Simulation summary

According to r2SCAN+rVV10, the etch step (*N)2(*NH)Si(OH) + HF(g) → (*N)2(*NH)SiF + H2O(g) (HF replacing OH, with a neighbouring group of the surface as the proton's relay) on (0001) face of beta-Si$_3$N$_4$ carrying 6.0 OH and 6.0 NH groups per square nanometer (cell area 1.50 nm²) (remark: the saddle covers only a later part of the step; the surface is metastable, as it has a lower form) has a Δμ$_z$ per cell (TS − initial surface, z pointing out of the surface) of 0.14 e Å.
At the optB88-vdW//r2SCAN+rVV10 level, the reaction Ta(NtBu)(NMe2)3 → Ta(NMe2)3* + NtBu* (Ta(NtBu)(NMe2)3 = (tert-butylimido)tris(dimethylamido)tantalum) on bare Ru(0001) (1.01 nm² cell) (remark: not checked against measurements) shows a reaction energy from the separated reactants to the adsorbed products of -3.16 eV.
According to ωB97X-D3(BJ), the transition state of the gas-phase ligand exchange Al(CH3)2Cl + SiCl4 → Al(CH3)Cl2 + SiCl3CH3 (singlet path) has an imag. freq. (abs. value) of 174 cm^-1, a r_Al–Si (extra reactant–reactant bond) of 2.93 Å, a Mayer bond order of the extra aluminum–silicon bond connecting the two reactant fragments of 0.12 and a Hirshfeld fragment charge (first reactant) of -0.05 e.
According to rev-vdW-DF2, the reaction CH3CH2CH2* → CH3CHCH2* + H* on Al-terminated Al3Ta(110) has a d$_{TS}$(C-H), breaking bond of 1.98 Å, a magnitude of the TS imaginary frequency with the slab atoms held fixed of 260 cm^-1, a q$_{Bader}$(ads) at the TS of -0.83 e and a ZPE correction to E$_a$,fwd of -0.16 eV.
At the transition-state theory on optB88-vdW//r2SCAN+rVV10 level, methylsilane adsorbed on bare Si(100), with buckled dimers (p(2×2)) (1.18 nm² cell) (remark: not checked against measurements) shows an activation energy for molecular desorption from the Arrhenius equation at 250 °C of 0.52 eV, a base-10 logarithm of the rate constant for desorption of the intact molecule in s⁻¹ at 150 °C of 9.4, a base-10 logarithm of the rate constant for desorption of the intact molecule in s⁻¹ at 250 °C of 10.6, a base-10 logarithm of the rate constant for desorption of the intact molecule in s⁻¹ at 350 °C of 11.4 and a base-10 logarithm of the rate constant for desorption of the intact molecule in s⁻¹ at 450 °C of 12.0.
At the r2SCAN meta-GGA level, the Vac$_{\mathrm{S}}$–Vac$_{\mathrm{S}}$ center in zinc-blende ZnS (lowest-energy configuration for each charge state) (remark: not checked against measurements) shows an algebraically smallest eigenvalue of P$_{ij}$, the elastic dipole tensor, in the 0 charge state (positive if the crystal expands) of -19.5 eV, an intermediate eigenvalue of the elastic dipole tensor in charge state 0 (positive for lattice expansion) of -17.4 eV and an elastic dipole tensor, max. principal value (q = 0, > 0 for expansion) of -9.7 eV.
According to r2SCAN+rVV10, Pt adatom on a freestanding 2H-MoS$_2$ monolayer (remark: not checked against measurements) has a binding energy of the free neutral atom to the sheet (positive if bound) of 3.12 eV.
According to r2SCAN+rVV10, monoclinic (P21/c) ZrO2 with Al on 3.12% of the cation sites and Ta on 3.12% of the cation sites (stress-free, one quasi-random Zr30AlTaO64 cell) (remark: not checked against measurements) has an energy above the polar orthorhombic phase (Pca2_1) of -36.6 meV per formula unit.
According to binary-encounter-Bethe (BEB) theory on Hartree-Fock orbitals with an ωB97M-V threshold, gaseous RuI2(CO) (name: carbonyldiiodoruthenium) (remark: not checked against measurements; Hartree-Fock's electronic state may differ from DFT's) has a total electron-impact ionization cross section Q$_{ion}$(70 eV) of 16.7 Å², a total electron-impact ionization cross section Q$_{ion}$(100 eV) of 15.8 Å², a total electron-impact ionization cross section Q$_{ion}$(200 eV) of 12.2 Å², a total electron-impact ionization cross section Q$_{ion}$(500 eV) of 7.07 Å² and a total electron-impact ionization cross section Q$_{ion}$(1000 eV) of 4.27 Å².
According to rev-vdW-DF2, Al/Rh-terminated RhAl(110) with adsorbed OSiO (remark: this method missed its lab check) has an E$_f$ [H$_2$O(g)/SiH$_4$(g)/H$_2$(g) reference] of -2.47 eV.
At the rev-vdW-DF2 level, hydrogen adatom on a clean nickel (111) surface (1.20/nm² coverage) (remark: the same calculation in r2SCAN+rVV10 missed its lab check) shows an adsorbate binding energy E$_b$ (more negative = stronger binding) of -2.97 eV and a binding energy relative to ½ H$_2$ (negative = more stable than ½ H$_2$) of -0.54 eV.
According to ωB97M-V//ωB97X-D3(BJ), the gas-phase protolysis TaCl5 + HN(CH3)2 → Ta(N(CH3)2)Cl4 + HCl has an Eckart tunnelling correction κ for the highest-energy TS at 100 °C of 1.1, an Eckart tunnelling correction κ for the highest-energy TS at 200 °C of 1.1, an Eckart tunnelling correction κ for the highest-energy TS at 300 °C of 1.1 and an Eckart tunnelling correction κ for the highest-energy TS at 400 °C of 1.
At the r2SCAN+rVV10 level, the reaction BuSH → SBu* + H* (by S-H scission, opening one of the surface's Si-O bonds; BuSH = butanethiol) on α-cristobalite SiO2(101) with 4.9 single silanols per nm² (1.63 nm² cell) shows an atoms-in-molecules (AIM) charge of the reacting Si atom at the transition state of 3.25 e, an atoms-in-molecules (AIM) charge of the reacting O atom at the transition state of -1.55 e, an atoms-in-molecules (AIM) charge of the reacting S atom at the transition state of -0.62 e and an atoms-in-molecules (AIM) charge of the reacting H atom at the transition state of 0.54 e.
At the RPBE//rev-vdW-DF2 level, the reaction SiCl2* → SiCl* + Cl* on Mo(111) (remark: not checked against measurements) shows a reaction energy relative to isolated adsorbed species, without coadsorbate interactions of -1.30 eV.
At the r2SCAN+rVV10//rev-vdW-DF2 level, the reaction NH2* → NH* + H* on Si-terminated tetragonal MoSi2(112) precovered with 9.7 N per nm² (1.24 nm² cell) (remark: the same calculation in rev-vdW-DF2 missed its lab check on clean surfaces' barriers; the surface itself rearranges; the layer rearranges into a lower form than its reference; the layer has a lower arrangement that the search missed; the barrier may be too high, as the path starts above the reactants' lowest state; may include a further rebuilding of the surface; the barrier may be too low, as DFT didn't follow the whole path) shows a reverse activation barrier from the separately adsorbed products of 2.38 eV.
At the rev-vdW-DF2 level, the reaction Co(NO)* → Co* + NO* on Si-terminated CoSi2(111) (remark: this method puts whole depositions too far uphill) shows a reaction energy relative to isolated adsorbed species, without coadsorbate interactions of 1.08 eV.